Simulation summary

Crystal  Space group  Case  Functional  Shortest F-W interatomic distance [Å]  Shortest F-C interatomic distance [Å]  F offset from the closest perfect-lattice C position (a vacancy) [Å]
tungsten carbide  P-6m2  F trapped at a vacancy of C, F coordinated by 6 W and 8 C  DFT (r2SCAN)  2.29  2.81  0.00